Computed values

harmonic transition-state theory on r2SCAN+rVV10//rev-vdW-DF2 gives the reaction Mo(N(CH3)2)4(NH)* → Mo(N(CH3)2)3(NH)* + N(CH3)2* on Mo/N-terminated β-Mo2N(001) (remark: the same calculation in rev-vdW-DF2 missed its lab check on barriers) a 200 °C forward rate constant, log10(k/s⁻¹) of 9.3, a 300 °C forward rate constant, log10(k/s⁻¹) of 9.9, a 400 °C forward rate constant, log10(k/s⁻¹) of 10.4 and a log10 of the reverse rate coefficient in s⁻¹ per surface site at 300 °C, for unit coverages of the reacting species of 0.3. harmonic transition-state theory on rev-vdW-DF2 predicts that breakdown of I2 already adsorbed on mixed aluminum/scandium-terminated Al3Sc(111) into 2 adsorbed iodine atoms (remark: this method missed its lab check on barriers; no saddle, as the path falls straight to the products; a reactant or product has no intact minimum) has a log10 of the reverse rate coefficient in s⁻¹ per surface site at 300 °C, for unit coverages of the reacting species of -6.8. ωB97X-D3(BJ) gives gaseous GeCl3(OPh)⁻ (doublet, anion of: trichloro(phenoxy)germane) a maximum Cl–Ge–O valence angle of 103 degrees. DFT (r2SCAN) gives an In atom (bonded to 6 O at 2.11 to 2.37 Å) in a-InGaZnO (In:Ga:Zn = 4:2:3) (sample 3, generated by quenching, no defect introduced) (remark: such values missed their lab check, which had only other elements; a learned potential made the glass) a nuclear quadrupole interaction constant C_Q(¹¹⁵In) of -160 MHz and an EFG tensor asymmetry of 0.64. r2SCAN+rVV10 gives the reaction InMe3 → InMe2* + Me* (InMe3 = trimethylindium) at a full inhibitor layer of (dimethylamino)trimethylsilane (bound by SiMe3(NMe2) → SiC5H14N* + ½ H2; 2.0 per nm²) on Mo (110), bare (surface cell area 1.54 nm²) (remark: not checked against measurements; other bonds change too; the inhibitors move aside, over an unknown barrier) a reaction energy from the separated reactants to the adsorbed products of -2.09 eV. HSE06 on r2SCAN geometries predicts that an O atom (bonded to 2 In and 1 Ga; 3.38 Å from the defect) at interstitial H (charge -1; as a hydroxyl; nearest metals Ga at 2.4 Å, In at 2.7 Å, In at 2.8 Å, Ga at 3.1 Å and Zn at 3.4 Å) in a-InGaZnO (In:Ga:Zn = 1:3:2) (remark: such values missed their lab check; a learned potential made the glass; metals trap two of the electrons, and in HSE06 such forms are almost never as stable as charge +1) has an electric quadrupole coupling constant C_Q of the O-17 nucleus of 4.60 MHz. PBEsol ΔSCF on HSE06 geometries gives a Ga atom (bonded to 3 N at 1.98 to 2.01 Å; 0.0 Å from the defect's centre; 0.6 Å into the GaN from the interface at the Ga face (0001) of GaN) at a Ga dangling bond (backed by three N) (charge 0; spin moment 1 μB; 0.6 Å into the GaN from the interface at the Ga face (0001) of GaN) in a stack of SiO2 on polar-face GaN (remark: atoms' shifts narrowly missed their lab check; one small model of the interface; the mean of any spin-split line) a change in the same atom's Ga 2p binding energy on introducing the defect of 0.13 eV. r2SCAN+rVV10 predicts that the reaction MoCl5 → MoCl4* + Cl* (dissociative adsorption) on TiN(100) clean surface (1.16 nm² supercell) (remark: not checked against measurements) has a ΔE_rxn from the separated reactants to the product of -6.79 eV.